Computed values

| Crystal | Space group | Theory | Result |
|---|---|---|---|
| orthorhombic YGe3N5 | P2_12_12_1 | r²SCAN | volumetric mass density 5.38 g cm⁻³; atomisation energy per atom 4.94 eV per atom |
| hexagonal La3Au5Si2 (lanthanum gold silicide) | P-6m2 | r²SCAN | volumetric mass density 10.37 g cm⁻³; E_compound − E_competing phases 45 meV atom⁻¹; atomisation energy per atom 4.65 eV per atom; total DOS at the Fermi energy 0.50 per eV per atom |
| NaLiCuOF2 | P1 | r²SCAN | volumetric mass density 3.99 g cm⁻³; E_compound − E_competing phases 60 meV atom⁻¹; atomisation energy per atom 4.10 eV per atom |
| monoclinic Ti-Mn-Ir compound Ti2MnIr | Pm | r²SCAN | volumetric mass density 9.34 g cm⁻³; E_compound − E_competing phases 219 meV atom⁻¹; atomisation energy per atom 5.39 eV per atom; total DOS at the Fermi energy 0.96 per eV per atom |